Calculated properties

Within RPBE//r2SCAN+rVV10, Cl-substituted α-quartz SiO2(0001) (7.0 O nm⁻² removed from the clean siloxane surface, 2 Cl added per O removed) (1.44 nm² cell) (remark: a rebuilt layer, which a real surface needn't reach) is found to have a vacuum-level shift ΔE_vac from the unmodified surface, with the slab-interior potential as reference of 0.14 eV.

Within HSE06//r2SCAN+rVV10, hydroxylated MgO(111) with 1.1 of its 13.1 bridging OH groups per nm² replaced by Br (0.92 nm² cell) is found to have a vacuum-level shift ΔE_vac from the unmodified surface, with the slab-interior potential as reference of 1.39 eV.

Within rev-vdW-DF2//r2SCAN+rVV10, OH/H2O-terminated AlN(0001) (3:1, one ligand on every top Al) after HCl adsorption at 4.0 nm⁻² (1.00 nm² cell) (remark: a rebuilt layer, which a real surface needn't reach; the polar slab has an unscreened field; the starting surface has a lower form) is found to have a vacuum-level shift ΔE_vac from the unmodified surface, with the slab-interior potential as reference of 0.95 eV.

Within RPBE//r2SCAN+rVV10, Ge(110) with 1 ML on-top H (one per top Ge) and 26.5 O/nm² adsorbed (1.36 nm² cell) (remark: a rebuilt layer, which a real surface needn't reach; r2SCAN+rVV10 missed its lab check on level shifts) is found to have a vacuum-level shift ΔE_vac from the unmodified surface, with the slab-interior potential as reference of 1.40 eV.